Calculated properties

crystal & space group & system & method & remark & result \\
\hline
theta-alumina & C2/m & Hf replacing Al complexed with an Al monovacancy ($\mathrm{Hf_{Al}}$–$\mathrm{V_{Al}}$), charge +1, spin 3/2, on the Al site with 4 O at a mean 1.77 Å and the Al site with 4 O at a mean 1.77 Å, about Cs symmetry, nucleus: Al with 6 O at 1.87 to 2.00 Å, 1.89 Å from the atom with the most spin, mean of 2 alike & hybrid DFT (HSE06) & the ground state is unsure & ²⁷Al C$_Q$ 3.18 MHz; quadrupolar asymmetry parameter η$_Q$ 0.43; Voronoi spin population of the atom -0.005 electrons; l = 0 projected spin population in the atom's PAW sphere -0.003 electrons; p-orbital spin population in the atom's PAW sphere -0.004 electrons; integrated d spin density inside the atomic PAW sphere -0.001 electrons \\
2H-aluminum nitride & - & Co replacing Al ($\mathrm{Co_{Al}}$), charge -1, spin 3/2, about C3v symmetry, nucleus: Al with 4 N at 1.84 to 1.91 Å, 3.06 Å from the atom with the most spin, mean of 3 alike & DD-PBE0 on HSE06 geometries & - & ²⁷Al C$_Q$ -4.73 MHz; Voronoi spin population of the atom 0.004 electrons \\
ordered Hf$_{0.5}$Zr$_{0.5}$O$_2$ & Pc & Al replacing Hf complexed with La replacing Zr ($\mathrm{Al_{Hf}}$–$\mathrm{La_{Zr}}$), polar orthorhombic phase, Hf and Zr in alternate (001) planes, charge -1, spin 1/2, about C1 symmetry, nucleus: Al with 5 O at 1.84 to 1.98 Å, part of the defect, 1.87 Å from the atom with the most spin & r2SCAN on HSE06 geometries & this charge is never the stable one & ²⁷Al C$_Q$ 3.09 MHz; Voronoi spin population of the atom -0.005 electrons \\